Simulation summary

At the GFN1-xTB (tight binding) level, 2H-tungsten diselenide (uniaxial strain ∥ [11-20]: -1%) shows an energy relative to the unstrained cell of 1.073 meV/atom and a uniaxial stress, positive in tension of -1.860 GPa.

According to PBEsol, beryllium hydride (I-42d, no. 122) (uniaxial strain ∥ [100]: -2.4%) has an energy relative to the unstrained cell of 1.060 meV/atom and a uniaxial stress, positive in tension of -1.503 GPa.

At the PBEsol level, Al₃Ga₅Sb₄As₄ (Amm2, no. 38) (uniaxial strain ∥ [100]: +3%) shows an energy relative to the unstrained cell of 6.285 meV/atom and a uniaxial stress, positive in tension of 2.565 GPa.

According to PBEsol, Zn₄MgSe₂Te₃ (R3m, no. 160) (+2% strain along [1-100], no Poisson relaxation) has an energy relative to the unstrained cell of 2.683 meV/atom and a uniaxial stress, positive in tension of 1.595 GPa.